Simulation summary

compound & case & theory & remark & initial-state W 4f binding-energy shift caused by the defect (one atom 2.0 Å from the defect's centre) [eV] & initial-state W 4f binding-energy shift caused by the defect (one atom 2.1 Å from the defect's centre, the lower in value of 2 sorts there) [eV] & initial-state W 4f binding-energy shift caused by the defect (one atom 2.1 Å from the defect's centre, the higher in value of 2 sorts there) [eV] & initial-state O 1s binding-energy shift caused by the defect (one atom 2.6 Å from the defect's centre) [eV] & initial-state O 1s binding-energy shift caused by the defect (one atom 2.7 Å from the defect's centre) [eV] & initial-state O 1s binding-energy shift caused by the defect (one atom 2.8 Å from the defect's centre) [eV] \\
\hline
W(110)–amorphous HfO$_{2}$–W(110) junction with O added at an areal density of 6.2 nm⁻² & interstitial O (1.3 Å outside the electrode's outer plane; nearest its centre are O at 0.0 Å, W at 2.0 Å and W at 2.1 Å) in a stack & PBEsol on r2SCAN geometries & atoms' shifts narrowly missed their lab check; one small model of the interface; the stack has a lower, rebuilt form; includes a wider rearrangement of the stack & 0.27 & 0.28 & 0.46 & 0.46 & 0.01 & 0.04 \\